Computed values

Calculations on Cu3SbS4 (P-43m) with OFR2 yield a density of states within about 0.4 eV of the Fermi energy of 0.354 states/eV per atom. Calculations on a Se atom occupying a F lattice site (SeF) in Pb2SO4F2 (C2/c) (site fraction 1/8) with WC yield a total spin magnetic moment of the cell of 1 μ_B and a maximum local spin moment of 0.605 μ_B. Calculations on Li substituting for Cu in Cu2ZnSnSe4 (I-42m) (1 in 10) with r2SCAN+SOC yield a ΔE_sub of -1.84 eV. With r2SCAN, we obtain for CsRbNaAs (P63mc) a ΔEf of -0.46 eV/atom. Calculations on a Ge atom occupying a Sb lattice site (GeSb) in Rb2SbF5 (Cmcm) (site fraction 1/4) with r2SCAN yield a ΔE_sub of 0.82 eV. Calculations on LuY2Fe6Co3 (R-3m) with N12 yield a density of states within about 0.4 eV of the Fermi energy of 1.109 states/eV per atom, a spin polarization P close to the Fermi level of -49.36 % and a maximum local spin moment of 2.217 μ_B. With r2SCAN, we obtain for Co6Ga5Ge (Cmmm) a density of states within about 0.4 eV of the Fermi energy of 0.450 states/eV per atom, a spin polarization P close to the Fermi level of 21.59 % and a maximum local spin moment of 0.637 μ_B. With PBEsol, we obtain for Ta substituting for Nb in Nb2Cu3Si (P63/mmc) (1 in 12) a density of states within about 0.4 eV of the Fermi energy of 0.969 states/eV per atom.